Q: What does PBEsol give for ZrTiMoCu (F-43m)?
A: The ΔH_f is -0.1 eV atom⁻¹.

Task: estimate the r2SCAN result for SrAl2Te4 (I422).
Answer: ΔH_f -1.0 eV atom⁻¹

Task: estimate the rev-vdW-DF2 result for Rb2HgBi (Cmcm) (remark: doubtful: it includes the strain energy of another functional's geometry).
Answer: ΔH_f -0.3 eV atom⁻¹

Q: What does GAM give for HgIn4Sb4Se (R3m)?
A: The ΔH_f is -0.1 eV atom⁻¹.

Task: estimate the vdW-DF2 result for SnZn3SSe3 (P3m1) (remark: doubtful: it includes the strain energy of another functional's geometry).
Answer: ΔH_f -0.6 eV atom⁻¹

Task: estimate the LDA result for MgCd3O4 (Pmmm) (remark: doubtful: it includes the strain energy of another functional's geometry).
Answer: ΔH_f -1.5 eV atom⁻¹

Q: What does LDA give for KLuS2 (R-3m)?
A: The ΔH_f is -2.0 eV atom⁻¹.

Q: What does PBEsol give for BeMgGe2As4 (I-42m)?
A: The ΔH_f is -0.1 eV atom⁻¹.